First-principles data

hybrid DFT (HSE06) predicts that Zr2ON2 in P1 has a calculated min. direct gap of 2.77 eV and a calculated band gap including spin-orbit coupling of 2.75 eV.
DFT (r2SCAN) gives NaMgPO4 in Pnma a nearest-neighbour P–O distance of 1.53 Å, a nearest-neighbour Mg–O distance of 2.03 Å and a nearest-neighbour Na–O distance of 2.31 Å.
r2SCAN+rVV10 predicts that USbS4 in P2/m has a hull distance of 75 meV atom⁻¹, a cohesive energy of 4.50 eV atom⁻¹, a volumetric mass density of 5.16 g cm⁻³ and a ΔHf (incl. SOC) of -0.989 eV atom⁻¹.
r2SCAN+U gives K3Ba2UO6 in C2/m a B/G ratio of 2.01, a longitudinal sound velocity of 4.25 km/s, a shear wave velocity of 2.33 km/s, a Debye sound velocity vD of 2.59 km/s, a θD of 288 K and a lower limit of lattice thermal conductivity of 0.69 W/m-K.
DFT (r2SCAN) predicts that La3Mg2Au2Si4 in Immm has a small-sphere absorption in water over the 400–700 nm range of 13 μm²/μm³ and a small-sphere absorption in water over the 700–1350 nm range of 4.4 μm²/μm³.
r2SCAN+rVV10 predicts that PuS2I2 in C2/m has an effective electron mass in the a direction of 19 mₑ.
r2SCAN+U+rVV10 gives NaCaTiCl6 in C2/c a local magnetic moment on Ti of 0.84 μB.
DFT (r2SCAN) predicts that Ba2AgAl2 in C2/c (remark: metallic, and in good metals electrons carry most of the heat) has a B/G ratio of 2.21, a longitudinal sound velocity of 3.35 km/s, a shear wave velocity of 1.78 km/s, a Debye sound velocity vD of 1.99 km/s, a θD of 187 K and a lower limit of lattice thermal conductivity of 0.39 W/m-K.